β-silicon nitride, Cr interstitial migration, path: the lowest for long-range travel along one line, charge +1 | HSE06 (remark: not checked against measurements) | migration energy barrier 0.11 eV | activation volume for migration (positive when the barrier increases with pressure) 0.1 Å^3